When Pd7Ag [Fm-3m] is calculated with r²SCAN, the bulk modulus B is 170 GPa. We ran r²SCAN+rVV10 on stannite CuZn2InS4 [I-42m] and found that its net magnetization is 0.0 μB/atom. When orthorhombic In4PdCa [Pmma, #51] is calculated with r²SCAN, the atomic volume is 24 Å³/atom. When rhombohedral TaZr3C2N2 [R-3m, #166] is calculated with r²SCAN, the shear modulus μ is 184 GPa and the Young's modulus is 449 GPa. When a (11-20)-oriented surface of rhombohedral Co2Fe2Ge [R-3m, #166] is calculated with r²SCAN, the γ_surf is 2.1 J m⁻². We ran r²SCAN on rhombohedral PdSr4O6 [R-3c, #167] and found that its net magnetization is 0.0 μB/atom. We ran r²SCAN on orthorhombic FeLa3O6 [Cmc21, #36] and found that its shear modulus μ is 46 GPa and its Young's modulus is 124 GPa. We ran vdW-DF3-opt2 on tetragonal OsBaB [P4/nmm, #129] and found that its theoretical E_gap is 0.0 eV. When Ni5B3 [I4/mcm] is calculated with r²SCAN, the bulk modulus B is 271 GPa. Experimentally, FeO (Fm-3m) has a density of 5.75 g/cm³. When monoclinic ferrous oxide [C2/c, #15] is calculated with r²SCAN+U, the density ρ is 5.79 g/cc and the energy relative to the most stable decomposition products is 10 meV atom⁻¹. When Sn4GeTe4Se [R3m] is calculated with r²SCAN+rVV10, the density ρ is 6.29 g/cc, the energy relative to the most stable decomposition products is 28 meV atom⁻¹ and the cohesive energy per atom is 3.32 eV atom⁻¹. We ran derived from AMSET without the carriers' screening of phonons (r²SCAN's bands fitted to HSE06's, with spin-orbit coupling), and from the phonons' Boltzmann equation (r²SCAN+rVV10) on InAl4Sb5 [Imm2] and found that its peak p-type ZT at 600 K with the lattice thermal conductivity scaled from 300 K is 0.179.